Within OFR2, Al2Ta [#181] is found to have an electronic density of states near the Fermi level (within about 0.2 eV) of 0.665 states/eV per atom. CoNiGe2Si2 [R3m] (at 5 GPa) was studied in GGA-PBEsol, where its electronic density of states near the Fermi level (within about 0.2 eV) equals 0.200 states/eV per atom. Sn2Mn2Lu [#139] was studied in r²SCAN (remark: not the ground state), where its electronic density of states near the Fermi level (within about 0.2 eV) equals 0.642 states/eV per atom and its maximum atom-resolved spin moment equals 3.637 Bohr magnetons. CuSb [#11] (under 4 GPa) was studied in r²SCAN, where its electronic density of states near the Fermi level (within about 0.2 eV) equals 0.379 states/eV per atom and its ⟨vF⟩ equals 10.19 10⁵ m/s. W7Ta [#12] (uniaxial strain ε = -1.6% along [100]) was studied in GGA-PBEsol, where its electronic density of states near the Fermi level (within about 0.2 eV) equals 0.383 states/eV per atom, its strain energy per atom equals 4.523 meV per atom and its uniaxial stress (+ tensile, − compressive) equals -5.946 GPa. Within rSCAN, Sr2Zn4GeSi3 [P-4m2] is found to have an electronic density of states near the Fermi level (within about 0.2 eV) of 0.189 states/eV per atom. Within r²SCAN, Au6PtAg [#139] is found to have an electronic density of states near the Fermi level (within about 0.2 eV) of 0.289 states/eV per atom. Os3Mo [#59] was studied in SG4, where its electronic density of states near the Fermi level (within about 0.2 eV) equals 0.780 states/eV per atom. Within r2SCAN-L, SnHg3SeTe3 [#160] is found to have an electronic density of states near the Fermi level (within about 0.2 eV) of 0.381 states/eV per atom. A sheet of MgC12 was studied in GGA-PBEsol, where its electronic density of states near the Fermi level (within about 0.2 eV) equals 0.141 states/eV per atom. Within HSE12, Mo3Ti4 [#8] (+2% biaxial strain in (010), no Poisson relaxation) is found to have an electronic density of states near the Fermi level (within about 0.2 eV) of 0.695 states/eV per atom. Pt5Rh3 [#119] was studied in GGA-PBEsol, where its electronic density of states near the Fermi level (within about 0.2 eV) equals 1.764 states/eV per atom.